DFT results

ωB97X-D3(BJ) gives gaseous YCl3(OMe2)⁻ (doublet, anion of: trichloro(dimethyl ether)yttrium) a maximum Hirshfeld spin population on a single Cl atom of 0.02 and a Hirshfeld spin population on the dimethyl ether ligand of 0.12.
ωB97X-D3(BJ) predicts that gaseous SiCl3(NHtBu)⁻ (doublet, anion of: (tert-butylamino)trichlorosilane) has a maximum Hirshfeld spin population on a single Cl atom of 0.18 and a Hirshfeld spin population on the tert-butylamido ligand of 0.04.
ωB97X-D3(BJ) gives gaseous TaCl4(OiPr)⁻ (doublet, anion of: tetrachloro(isopropoxo)tantalum) a maximum Hirshfeld spin population on a single Cl atom of 0.06 and a Hirshfeld fragment spin of the propan-2-olato ligand of 0.00.
ωB97X-D3(BJ) predicts that gaseous VCl3(OEt) (name: trichloro(ethoxo)vanadium) has a maximum Hirshfeld spin population on a single Cl atom of 0.04 and a Hirshfeld spin on the OEt group of -0.01.
ωB97X-D3(BJ) gives gaseous GaCl3(OH2)⁺ (doublet, cation of: aquatrichlorogallium) a maximum Hirshfeld spin population on a single Cl atom of 0.50 and a Hirshfeld spin population on the aqua ligand of 0.0.
ωB97X-D3(BJ) predicts that gaseous SnCl4(SMe2)⁻ (doublet, anion of: tetrachloro(dimethyl sulfide)tin) has a maximum Hirshfeld spin population on a single Cl atom of 0.19 and a Hirshfeld spin population on the dimethyl sulfide ligand of 0.07.
ωB97X-D3(BJ) predicts that gaseous TiCl4(NH3)⁻ (doublet, anion of: amminetetrachlorotitanium) has a maximum Hirshfeld spin population on a single Cl atom of 0.03 and an integrated Hirshfeld spin density on the NH₃ ligand of 0.01.
ωB97X-D3(BJ) gives gaseous ZrCl3(O2CH)⁻ (doublet, anion of: trichloro(formato)zirconium) a maximum Hirshfeld spin population on a single Cl atom of 0.07 and a Hirshfeld spin population on the formato ligand of 0.09.